First-principles data

Within r2SCAN, ZrSi2 in Cmcm (C49 structure, axes c < a < b, in tension along [100], other stresses relaxed) (remark: past the first instability in r2SCAN) is found to have an ε_trans along [010] at ε_axial = +25% of -8.6 %.
MoS2 in P6_3/mmc (2H polytype, [10-10] uniaxial tension, all other stress components zero) was studied in r2SCAN+rVV10, where its ε_trans along [-12-10] at ε_axial = +15% equals -3.1 %, its ε_trans along [-12-10] at ε_axial = +17.5% equals -3.5 %, its ε_trans along [-12-10] at ε_axial = +20% equals -3.9 %, its ε_trans along [-12-10] at ε_axial = +22.5% equals -4.3 %, its ε_trans along [-12-10] at ε_axial = +25% equals -4.6 % and its ε_trans along [-12-10] at ε_axial = +27.5% equals -4.8 %.
Within r2SCAN, CoAl in Pm-3m (tensile axis ∥ [110], all other σij = 0) (remark: run without spin, though a magnetic state lies lower at the highest stress) is found to have a transverse strain perpendicular to the loading direction and to [001] at 1% tensile strain of -0.1 %, a transverse strain perpendicular to the loading direction and to [001] at 2.5% tensile strain of -0.2 %, a transverse strain perpendicular to the loading direction and to [001] at 5% tensile strain of -0.4 %, a transverse strain perpendicular to the loading direction and to [001] at 7.5% tensile strain of -0.6 % and a transverse strain perpendicular to the loading direction and to [001] at 10% tensile strain of -0.7 %.
MgF2 in P42/mnm (rutile-type structure, in tension along [100], other stresses relaxed) was studied in r2SCAN, where its transverse strain perpendicular to the loading direction and to [010] at 30% tensile strain equals -3.1 % and its transverse strain perpendicular to the loading direction and to [010] at 32.5% tensile strain equals -3.3 %.
An ordered alloy with Co on 1 of 16 Ru sites in Ru in P63/mmc (neutral Ru15Co cell of symmetry P-6m2, in tension along [0001], other stresses relaxed) was studied in r2SCAN, where its transverse strain perpendicular to the loading direction and to [2-1-10] at 1% tensile strain equals -0.2 %, its transverse strain perpendicular to the loading direction and to [2-1-10] at 2.5% tensile strain equals -0.5 %, its transverse strain perpendicular to the loading direction and to [2-1-10] at 5% tensile strain equals -0.9 %, its transverse strain perpendicular to the loading direction and to [2-1-10] at 7.5% tensile strain equals -1.3 %, its transverse strain perpendicular to the loading direction and to [2-1-10] at 8.8% tensile strain equals -1.5 % and its transverse strain perpendicular to the loading direction and to [2-1-10] at 9.3% tensile strain equals -1.6 %.
Within r2SCAN, CuBe in Pm-3m (tensile axis ∥ [111], all other σij = 0) (remark: past the first instability in r2SCAN) is found to have an ε_trans along [1-10] at ε_axial = +27.5% of -5.1 % and an ε_trans along [1-10] at ε_axial = +30% of -5.7 %.
RuSi in Pm-3m (stretched along [111] with all other stress components relaxed to a constant 8 GPa hydrostatic pressure, stress and strain in excess of their hydrostatic values) was studied in r2SCAN (remark: past the first instability in r2SCAN), where its ε_trans along [1-10] at ε_axial = +25% equals -6.3 %, its ε_trans along [1-10] at ε_axial = +27.5% equals -6.9 %, its ε_trans along [1-10] at ε_axial = +30% equals -7.4 % and its ε_trans along [1-10] at ε_axial = +32.5% equals -7.9 %.
ZnO in P6_3mc (wurtzite phase, under uniaxial tensile stress in the [10-11] direction) was studied in r2SCAN, where its ε_trans along [-12-10] at ε_axial = +1% equals -0.3 %, its ε_trans along [-12-10] at ε_axial = +2.5% equals -0.8 %, its ε_trans along [-12-10] at ε_axial = +5% equals -1.6 %, its ε_trans along [-12-10] at ε_axial = +7.5% equals -2.3 %, its ε_trans along [-12-10] at ε_axial = +10% equals -2.8 % and its ε_trans along [-12-10] at ε_axial = +12.5% equals -3.2 %.
Within r2SCAN, BP in F-43m (in tension along [110], other stresses relaxed) (remark: past the first instability in r2SCAN) is found to have an ε_trans along [001] at ε_axial = +22.5% of -5.4 %, an ε_trans along [001] at ε_axial = +25% of -6.4 %, an ε_trans along [001] at ε_axial = +27.5% of -7.2 %, an ε_trans along [001] at ε_axial = +30% of -8.3 % and an ε_trans along [001] at ε_axial = +32.5% of -9.2 %.